[HSE06+D3] zinc-blende CdSe: theoretical band-gap energy = 1.58 eV; vs experiment: band gap 1.7 eV (zincblende, 300 K)
[hybrid DFT (HSE06)] Ca3Sn2Se2S3 (I4/mmm, tetragonal): theoretical band-gap energy = 0.21 eV
[hybrid DFT (HSE06)] BaSc2Hf4Se12 (P-31m, trigonal): theoretical band-gap energy = 1.62 eV
[hybrid DFT (HSE06)] CsAlSi3P4 (P21/m, monoclinic): theoretical band-gap energy = 2.09 eV
[hybrid DFT (HSE06)] ordered Mg0.75Zn0.25O (R-3m, rhombohedral): theoretical band-gap energy = 5.25 eV
[DFT (r2SCAN)] Fe4Ge2B (I4/mcm, tetragonal): theoretical band-gap energy = 0.00 eV
[hybrid DFT (HSE06)] Al3(NH)(NH2)N2 (P21, monoclinic): theoretical band-gap energy = 4.87 eV
[r2SCAN+rVV10] CsY2AgSe4 (Cmcm, orthorhombic): theoretical band-gap energy = 1.53 eV
[hybrid DFT (HSE06)] ZnAlAsS (Pmn21): theoretical band-gap energy = 2.52 eV
[DFT (r2SCAN)] Hf2TiTa5Au2 (Pmma, orthorhombic): theoretical band-gap energy = 0.00 eV
[hybrid DFT (HSE06)] Mg9Zn2O10(OH)F (P21/m): theoretical band-gap energy = 5.23 eV
[r2SCAN+rVV10] Sb2TeSe2 (R3m, rhombohedral): theoretical band-gap energy = 0.55 eV
[hybrid DFT (HSE06)] Sr9In2As6Te3 (Aem2, orthorhombic): theoretical band-gap energy = 1.49 eV
[GW (G0W0 from r2SCAN)] Sr3GeO (Pnma, orthorhombic), start: r²SCAN: theoretical band-gap energy = 1.05 eV
[hybrid DFT (HSE06)] ZnFe2O4 (R-3, rhombohedral): theoretical band-gap energy = 4.49 eV; vs experiment: ZnFe2O4 (Fd-3m): band gap 1.9 eV (approximate value)
[hybrid DFT (HSE06)] RaSi5PN9 (Cc, monoclinic): theoretical band-gap energy = 5.34 eV